amorphous InGaZnO4 of low density (5.53 g/cm³), O atom (neighbours Ga at 1.91 Å (which has 5 O), Zn at 1.92 Å (4 O), In at 2.13 Å (5 O)), defect-free, quenched sample 2; HSE06 ΔSCF on r2SCAN geometries (remark: not checked against measurements; a learned potential made the glass); O 1s core-level binding energy shift relative to the O average in the defect-free film: -0.60 eV